Computed values

Br at the Mo Σ3 (111) symmetric tilt GB with [1-10] tilt axis (bcc), area per solute atom of 0.69 nm²
functional: RPBE
remark: the same calculation in r2SCAN missed its lab check
minimum segregation energy over all sites, relative to a substitutional site in bulk Mo (negative if bound): -1.16 eV